Formula  Space group  System  Method  Remark  Magnetization M [Bohr magnetons per atom]
TiFeSb  -  (110)-oriented film, approx. thickness 8 Å, Mn instead of the outermost Ti  DFT-LDA  -  0.39
alpha-Sr2VO4 (001)  I4/mmm  12.6 Å slab  GGA-PBEsol  -  0.11
CrFe4  C2/m  (100) surface, 17.2 Å film  GGA-PBE  doubtful  1.70
hcp Co (10-10)  P63/mmc  13.0 Å slab  GGA-PBE  -  1.66
Mn3Sn  P63/mmc  (0001) surface, 8.6 Å film  optB86b-vdW  -  1.72
Fe4Co  I4/mmm  (001) surface, 21.1 Å film  r²SCAN+rVV10  -  2.54
trigonal CrSeTe  P3m1  2D form, thickness of 3 layers  rev-vdW-DF2  -  0.78
cubic MnS2  Pa-3  -  GGA-PBE  -  0.33